1. an N dangling bond (backed by two Si) with added F near the interface of Si3N4 on the polar faces of GaN, 2.5 Å into the amorphous Si3N4 from interface 2, the N face, (000-1), of GaN against Si3N4: DFT (r2SCAN) (remark: one site in one model; shallow levels aren't counted; a lower structure may be missing; the passivant doesn't stay bonded at the defect; the defect moves or rebonds away from this site) equilibrium trap charge state with the Fermi level at Ev of GaN 2 e, most stable defect charge when the Fermi energy is at the bottom of the GaN conduction band 0.00 e